First-principles data

compound & symmetry & theory & result \\
\hline
SrPtAgGa2 & P4/nmm & PET-OMat-S (machine-learned potential) & C44 21.61 GPa; Poisson's ratio (Voigt–Reuss–Hill average) 0.399; longitudinal wave velocity of the polycrystalline aggregate 3.367 km s⁻¹; isotropic aggregate V$_{S}$ 1.380 km s⁻¹; Debye temperature from elastic wave velocities 167.6 K \\
ZnCuAs & P6$_{3}$mc, hexagonal & PET-OMat-S (machine-learned potential) & C44 12.99 GPa; Poisson's ratio (Voigt–Reuss–Hill average) 0.341; longitudinal wave velocity of the polycrystalline aggregate 4.091 km s⁻¹; isotropic aggregate V$_{S}$ 2.010 km s⁻¹; Debye temperature from elastic wave velocities 254.1 K \\
PtNi2Cu4 & R3m & PET-OMat-S (machine-learned potential) & C44 54.26 GPa; Poisson's ratio (Voigt–Reuss–Hill average) 0.322 \\
Ba2CaFeO6 & Fm-3m & PBEsol & C44 48.49 GPa; largest local magnetic moment (spin contribution) 2.199 μB; Poisson's ratio (Voigt–Reuss–Hill average) 0.286; longitudinal wave velocity of the polycrystalline aggregate 5.932 km s⁻¹; isotropic aggregate V$_{S}$ 3.246 km s⁻¹; Debye temperature from elastic wave velocities 451.5 K \\
Au$_{2}$V$_{4}$CN & P$\bar{3}$m1, trigonal & PET-OMat-S (machine-learned potential) & C44 71.19 GPa; Poisson's ratio (Voigt–Reuss–Hill average) 0.304; longitudinal wave velocity of the polycrystalline aggregate 5.262 km s⁻¹; isotropic aggregate V$_{S}$ 2.792 km s⁻¹; Debye temperature from elastic wave velocities 400.1 K \\
Ba5Sr4 & I4/mmm & PET-MAD-S 1.6 (machine-learned potential) & C44 10.69 GPa; Poisson's ratio (Voigt–Reuss–Hill average) 0.264 \\
Rh$_{2}$FeHf$_{3}$ & P4/mmm, tetragonal & PET-OMat-S (machine-learned potential) & C44 57.82 GPa; Poisson's ratio (Voigt–Reuss–Hill average) 0.352; longitudinal wave velocity of the polycrystalline aggregate 4.351 km s⁻¹; isotropic aggregate V$_{S}$ 2.079 km s⁻¹; Debye temperature from elastic wave velocities 272.1 K \\
Ni$_{5}$Pd & P$\bar{3}$m1, trigonal & EAM (force field) & C44 57.42 GPa; Poisson's ratio (Voigt–Reuss–Hill average) 0.320 \\
Bi$_{2}$BaLi$_{4}$ & R$\bar{3}$m, rhombohedral & PET-OMat-S (machine-learned potential) & C44 15.53 GPa; Poisson's ratio (Voigt–Reuss–Hill average) 0.184; longitudinal wave velocity of the polycrystalline aggregate 3.134 km s⁻¹; isotropic aggregate V$_{S}$ 1.950 km s⁻¹; Debye temperature from elastic wave velocities 214.8 K \\
CuPtCo & I4mm, tetragonal & PET-OMat-S (machine-learned potential) & C44 108.7 GPa; Poisson's ratio (Voigt–Reuss–Hill average) 0.301; longitudinal wave velocity of the polycrystalline aggregate 4.626 km s⁻¹; isotropic aggregate V$_{S}$ 2.466 km s⁻¹; Debye temperature from elastic wave velocities 349.3 K \\
CoPt2Cu2 & R-3m & MACE-MPA-0 (machine-learned potential) & C44 69.62 GPa; Poisson's ratio (Voigt–Reuss–Hill average) 0.321; longitudinal wave velocity of the polycrystalline aggregate 4.696 km s⁻¹; isotropic aggregate V$_{S}$ 2.410 km s⁻¹; Debye temperature from elastic wave velocities 336.1 K \\
IrCaP & I4$_{1}$md, tetragonal & SevenNet-l3i5 (machine-learned potential) & C44 22.15 GPa; Poisson's ratio (Voigt–Reuss–Hill average) 0.399; longitudinal wave velocity of the polycrystalline aggregate 4.413 km s⁻¹; isotropic aggregate V$_{S}$ 1.811 km s⁻¹; Debye temperature from elastic wave velocities 226.4 K \\